Computed values

## Tc–Rh pair (neutral atoms, isolated), lowest electronic state found, classical scattering, repulsive part of the potential, Tc projectile on a stationary Rh target, lab-frame energy
scalar-relativistic r²SCAN results
remark: not checked against measurements
nuclear stopping cross section (at 195 eV): 434 eV Å²
nuclear stopping cross section (at 585 eV): 879 eV Å²
nuclear stopping cross section (at 1951 eV): 1740 eV Å²
nuclear stopping cross section (at 5854 eV): 2830 eV Å²

## single F-for-O substitution in an amorphous oxide with cation composition In:Ga:Zn = 2:1:3, O site, first coordination shell in the undefected structure: 2 Zn (1.88, 1.92 Å) + 1 In (2.04 Å)
DD-PBE0 results
remark: a learned potential made the glass; not checked against measurements; one site in one model
reaction energy of filling the O vacancy (negative if favourable) (from ½F2, charge 0 when empty and +1 when filled, Fermi level at the conduction band minimum): -3.86 eV
reaction energy of filling the O vacancy (negative if favourable) (from ½F2, charge +2 when empty and +1 when filled, Fermi level at the conduction band minimum): -4.76 eV

## SiH3CH3(ads) → SiH2CH3(ads) + H(ads) on CoSi(100) with mixed Co/Si termination
harmonic transition-state theory on RPBE//rev-vdW-DF2 results
remark: it probably has a faster way to split
log10 of the forward rate constant in s⁻¹ (200 °C): 11.3
log10 of the forward rate constant in s⁻¹ (300 °C): 11.7
log10 of the forward rate constant in s⁻¹ (400 °C): 12.0
log10 of the backward rate constant in s⁻¹ (300 °C, per site at unit coverages): 10.1
log10 of the reaction probability per collision from the gas (300 °C): -0.6

## N2(ads) → 2 N(ads) on Mo(110) with 10.7 preadsorbed F atoms per nm², surface cell area 1.12 nm²
r²SCAN+rVV10//rev-vdW-DF2 results
remark: the same calculation in rev-vdW-DF2 missed its lab check on clean surfaces' barriers; the layer has a lower arrangement that the search missed; the layer rearranges into a higher form than its reference, and a lower one may exist
energy of the transition state less that on the clean surface, both relative to the gas: 0.76 eV

## an O vacancy with added N near the interface of amorphous HfO2 on amorphous In2O3, 1.3 Å into the amorphous In2O3 from interface 1
r2SCAN meta-GGA results
remark: one site in one model; a nearby site is lower; a lower state of another sort isn't counted; a lower structure may be missing; includes a wider rearrangement of the stack; an unsure charge correction; not checked against measurements
binding energy (positive if bound) relative to a free N atom (Fermi level at the VBM of amorphous In2O3): 5.57 eV
binding energy (positive if bound) relative to a free N atom (Fermi level at mid-gap of amorphous In2O3): 4.45 eV
binding energy (positive if bound) relative to a free N atom (Fermi level at the CBM of amorphous In2O3): 3.33 eV

## a-SiO2 (4.1 OH/nm²), etch step (*O)2SiF2 + COF2(g) → (*O)SiF3 + *OCOF (COF2 breaking the Si-O back bond; once the site has reacted with 1 HF), attack on the 1.61 Å bond of the Si with pre-reaction bonds to F (1.57, 1.58 Å) and O (1.59, 1.61 Å), in a cell of 1.45 nm²
HSE06-D3(BJ)//r²SCAN+rVV10 with a ωB97M-V cluster correction results
remark: not checked against measurements; one patch of a glass that a learned potential made; one site of one small amorphous model; the surface is metastable, as it has a lower form
adsorption energy before reaction (negative if bound): -0.52 eV
reaction energy (from the separated reactants to the product): -0.53 eV

## GaN (wurtzite), Ca content 4.17% and Ta content 2.08% of cation sites, zero stress, one Ga45Ca2TaN48 special quasirandom structure (SQS)
HSE06 hybrid DFT results
remark: not checked against measurements
electromechanical coupling kt²: 2.0 %

## W self-adatom on W(110) with 25 at.% Al in the outermost layer
GGA-PBEsol results
remark: the same calculation in r2SCAN+rVV10 missed its lab check on metal adatoms; the added element's arrangement is assumed
adsorption energy from the free atom (negative if bound): -7.386 eV

## clean iridium (111) surface, ordered monolayer of the phosphonic acid C8H19O3P (R-PO(OH)2 → RPO3H* + ½ H2, R = octyl), packing density 3.93 molecules/nm², 1 per supercell
rev-vdW-DF2 results
remark: this kind of calculation missed its lab check; such changes were mostly too negative
change in work function on coating: -2.08 eV

## Ta(NH2)Cl3_ad + H_ad → Ta(NH2)Cl2_ad + HCl_ad on TaN(10-11) (ε phase, N-terminated)
rev-vdW-DF2 results
remark: this method missed its lab check; the saddle is mainly another motion than the bond's breaking; a reactant or product has no intact minimum
activation barrier from the separately adsorbed reactants: 3.06 eV

## one added water molecule (whole or as two hydroxyls) in amorphous InGaZnO4 of low density (5.24 g/cm³), at a site beside a void where it rests at charge 0 as two hydroxyls, with O bonded to Zn at 2.10 Å, Zn at 2.25 Å, In at 2.26 Å, and O bonded to Ga at 1.93 Å, Zn at 1.95 Å
HSE06 (relaxed in HSE06) results
remark: a learned potential made the glass; not checked against measurements, and a related check on crystals missed; one site in one model
energy as two hydroxyls less that as the whole molecule: -0.03 eV

## a free-standing (0001) film of 6 cation layers cut from wurtzite (P63mc) AlN, 2×2 cell, with 2 × (OH⁻ added on the positive face and H⁺ added on the negative face) per 33 Å² cell
r²SCAN+rVV10 results
remark: not checked against measurements; unsure, as the film's gap is nearly or fully closed in r2SCAN+rVV10; includes the effect of the field from its faces' net charge
excess energy per surface area (mean of both faces, relative to the crystal and free H2O at 0 K): 1.050 J/m²
energy relative to the bulk wurtzite (P63mc) phase and free H2O at 0 K: 182.0 meV per cation
energy change from the bare film (per pair of charges put on the faces, taking up H2O, negative if favorable): -6.142 eV

## 4H-silicon carbide, interstitial H (H_i), 4H polytype, charge +1, atom: C with 1 H at 1.11 Å and 4 Si at 1.94 to 2.01 Å, 1.1 Å from the defect
PBEsol ΔSCF on r²SCAN geometries results
remark: such values missed their lab check; it made C-H's shift too negative
core-level C 1s binding-energy shift (relative to the same site in the perfect crystal): 1.52 eV
core-level C 1s binding-energy shift (relative to the mean over C's sites in the perfect crystal): 1.50 eV

## otherwise H-covered Si(110), reaction C2H2(g) → C2H2* (addition to dangling bonds; one C atom bonds to each site) at two top atoms that surface each other across a trough (bare Si and bare Si), 1.25 nm² cell
RPBE//r²SCAN+rVV10 results
remark: r2SCAN+rVV10 missed its lab check on barriers; its electronic state is in doubt
activation barrier (from the adsorbed state): 0.13 eV
overall barrier (largest rise from any state to a later one): 0.21 eV

## bixbyite indium oxide, N–Zn defect pair (N_O–Zn_In), charge +1, C1 symmetry, atom: the defect's N, with 1 O, 1 Zn and 2 In as neighbours
r2SCAN meta-GGA results
on-site force constant (stiffest axis, with all other atoms held): 29.2 eV/Å²
on-site force constant (middle axis, with all other atoms held): 8.96 eV/Å²
on-site force constant (softest axis, with all other atoms held): 6.14 eV/Å²

## reaction 4/3 AlH3(N(CH3)3)(g) + IrCl(CO)3(g) → IrAl(s) + 1/3 AlCl3(g) + 4/3 N(CH3)3(g) + 3 CO(g) + 2 H2(g)
r²SCAN+rVV10//rev-vdW-DF2 results
remark: this method missed its lab check, putting depositions too far uphill
electronic reaction energy: -1.01 eV
reaction free energy with each gas at 1 bar (200 °C): -3.85 eV
reaction free energy with each gas at 1 bar (300 °C): -4.38 eV
reaction free energy with each gas at 1 bar (400 °C): -4.92 eV

## gas-phase electron-impact dissociative ionization e + HOCO → C(OH)⁺ + O + 2e, parent molecule: hydroxyformyl radical
ωB97M-V//ωB97X-D3(BJ) results
remark: not checked against measurements
thermochemical threshold energy at 0 K: 14.46 eV

## fluorinated α-Al2O3(0001), with 10.2 F per nm², reaction Al* + 3 F* + NH3(g) → Al vacancy + AlF3(NH3)(g) at a top Al atom (originally bonded to 3 F and 3 O), in a rebuilt form of the surface, 1.37 nm² cell
r²SCAN+rVV10 results
remark: not checked against measurements; the starting site has a lower form; the surface has many rebuilt forms, and lower ones may exist
overall reaction energy per atom removed: 2.85 eV

## amorphous In-Zn-O with In:Zn = 1:5, Zn atom (bonded to 5 O at 1.92 to 2.42 Å), quenched structure 1, no defects
r²SCAN with semicore states results
remark: such values missed their lab check; a learned potential made the glass
quadrupole coupling C_Q of ⁶⁷Zn: 16.0 MHz

## Ge (Fd-3m) with In on 3.12% of the Ge sites (1.4×10²¹ cm⁻³), periodic array of neutral dopants, at the undoped r2SCAN lattice, no spin-orbit coupling, conduction band edge taken at L
r2SCAN meta-GGA results
remark: not checked against measurements
band velocity relative to the undoped band's (corrected for the array's band folding, at the Fermi surface): 1
spectral weight kept by the unfolded band (at the Fermi surface): 79 %
share of the band on In (at the Fermi surface): 7.5 %
share of the band on the replaced atom before doping (at the Fermi surface): 3.1 %

## amorphous Si3N4, surface groups: 4.3 NH2/nm² + 4.3 NH/nm², reaction N-H* + Ru(EtCp)(dmpd) → N-Ru(EtCp)* + Hdmpd (Ru(EtCp)(dmpd) = (2,4-dimethylpentadienyl)(ethylcyclopentadienyl)ruthenium) at a full inhibitor layer of butanal (bound by butanal → C4H8O*; 0.9 per nm²), at a gas pressure of 10 Pa, in a 1.16 nm² simulation cell
transition-state theory on r²SCAN+rVV10 results
remark: not checked against measurements; crowded by its periodic images; from a constrained structure, not a true saddle; its edge-sharing tetrahedra may be unusually reactive; one patch of a glass that a learned potential made; the slab has a lower form; with estimated vibrations
Arrhenius activation energy of the reaction from the adsorbed state (250 °C): 1.53 eV
log10 of the prefactor of the reaction from the adsorbed state in s⁻¹ (250 °C): 14.3
log10 of the rate constant of the reaction from the adsorbed state in s⁻¹ (250 °C): -0.5

## reaction Rh(Me-amd)(CO)2* + H* → Rh(CO)2* + HMe-amd* on Al/Rh-terminated RhAl(110), HMe-amd: N,N'-dimethylacetamidine, Me-amd: N,N'-dimethylacetamidinate
rev-vdW-DF2 results
remark: the saddle is only one stage's, and another may be higher; DFT didn't follow the whole path
Rh-N distance in the transition state (breaking bond): 2.12 Å
N-H distance in the transition state (forming bond): 1.51 Å
magnitude of the transition state's imaginary frequency (rigid slab): 702 cm-1
net Bader charge on the adsorbate in the transition state: -0.79 e
zero-point correction to the forward barrier: -0.05 eV

## Zn0.67Mg0.33O (wurtzite), Sn content 2.08% of cation sites, compensating cation vacancies 2.08% of cation sites, zero stress, one Zn30Mg16SnO48 special quasirandom structure (SQS), single-domain
GGA-PBEsol results
remark: not checked against measurements; linear only in small strains
piezoelectric constant e31: -0.54 C/m²
piezoelectric constant e15: -0.42 C/m²
piezoelectric constant e31,f of a clamped film: -2.00 C/m²

## the gas-phase dissociation InCl2(OEt) → InCl(OEt) + Cl
PBE0-D3(BJ)//ωB97X-D3(BJ) results
remark: not checked against measurements
bond dissociation energy at 0 K: 3.63 eV